W2MoGe2Si4 (C2/m) by WC => density of states within about 0.2 eV of the Fermi level 0.116 states/eV per atom
rhombohedral CdO8SiSnZn3 (R3m) by PBEsol => formation energy -1.6 eV per atom
S4TaW, freestanding sheet by PBE (remark: without LO-TO splitting) => highest zone-center phonon 396 cm⁻¹
tetragonal vanadium pentoxide (I4/mmm), fixed Ta2O5 cell by r2SCAN => density of states within about 0.2 eV of the Fermi level 0.348 states/eV per atom
cubic BaHfO6PbSr (F-43m), fixed BaSrHfTiO6 cell by r2SCAN => mean distance to the nearest neighbour 2.168 Å, mean distance from the Pb site to its 6 nearest neighbours 2.059 Å
trigonal MoN6Ta5 (P-31m) by PBEsol (remark: doubtful: it includes the strain energy of another functional's geometry) => formation energy -1.1 eV per atom
rhombohedral CSiTiW (R3m) by MACE-MPA-0 (machine-learned potential) (remark: without LO-TO splitting) => highest zone-center phonon 564 cm⁻¹
Pb2TiSnO6 (Pmm2), -0.75% biaxial strain in the (100) plane by MACE-MPA-0 (machine-learned potential) => volume 14 Å³ per atom